Simulation summary

## gaseous HfCl2, name: hafnium dichloride
ωB97M-V//ωB97X-D3(BJ) results
weight of Hf-centered 5d orbitals in the relaxed anion's excess-electron orbital: 90 %
weight of Hf-centered 6s orbitals in the relaxed anion's excess-electron orbital: 4 %
excess-electron MO fraction outside the free atoms' occupied AO shells (optimized anion): 6 %
excess-electron orbital RMS radius (optimised anion): 1.5 Å

## gaseous Hf(SH)2, name: bis(sulfanyl)hafnium
ωB97M-V//ωB97X-D3(BJ) results
weight of Hf-centered 5d orbitals in the relaxed anion's excess-electron orbital: 91 %
excess-electron MO fraction outside the free atoms' occupied AO shells (optimized anion): 5 %
excess-electron orbital RMS radius (optimised anion): 1.6 Å